{"formula": "YScPd4Sn2(11-20) slab", "sg": "R-3m", "case": "6.9 Å film", "xc": "OFR2", "work function Φ [eV]": 3.77}
{"formula": "Cs3IrO4", "sg": "I4/mmm", "case": "Cl substituting for O, 1 in 16", "xc": "rMS-RPBEl", "total spin magnetic moment of the cell [μ_B]": 7.001, "largest on-site spin moment [μ_B]": 0.944}
{"formula": "HfZr2MoC4(010) slab", "sg": "C2/m", "case": "4.8 Å film", "xc": "HSE", "calculated Eg [eV]": 0.00}
{"formula": "PdCu2Sn2(11-20) slab", "sg": "P-6m2", "case": "4.4 Å film", "xc": "GGA-PBEsol", "average DOS within approximately ±0.2 eV of the Fermi level [states/eV per atom]": 0.397}
{"formula": "K2NiF4-type C2S(001) slab", "case": "11.6 Å film", "xc": "r²SCAN", "E_surf [J/m2]": 0.90}
{"formula": "MoRhCo2(11-20) slab", "sg": "P3m1", "case": "5.3 Å film", "xc": "HSE", "average DOS within approximately ±0.2 eV of the Fermi level [states/eV per atom]": 0.384, "DOS spin polarization near EF [%]": 3.64, "largest on-site spin moment [μ_B]": 2.247}
{"formula": "Zr4CuGa", "sg": "I422", "xc": "SG4", "calculated Eg [eV]": 0.00}
{"formula": "MgAgF4(001) slab", "sg": "P21/c", "case": "8.1 Å film", "xc": "r²SCAN", "work function Φ [eV]": 7.09}